crystal & space group & case & method & remark & result \\
\hline
4H-SiC & - & Be$_{\mathrm{Si}}$–Ti$_{\mathrm{Si}}$ pair, hk configuration on Si sites, total magnetic moment 1 μ_B for q = -1 and 0 μ_B for q = -2 & DD-r²SCAN + one-dimensional multiphonon theory with HSE06 coupling & the carrier changes its orbital on the way; such values missed their lab check badly, and real capture can be far faster & direct multiphonon-emission cross section for conduction-band electron capture at 300 K, q = -1 4.2e-23 cm² \\
HfZrO$_4$ & Pc, no. 7 & N$_{\mathrm{i}}$ defect, spin magnetic moments of 1 and 0 μB in charge states 0 and -1, respectively & HISS + one-dimensional multiphonon theory with HSE06 coupling & one vibration describes it poorly; the host also self-traps holes; other routes probably dominate; depends on where the coupling is taken; such values missed their lab check badly, and real capture can be far faster & direct nonradiative multiphonon hole capture cross section at T = 300 K, initial charge state -1 9.5e-18 cm² \\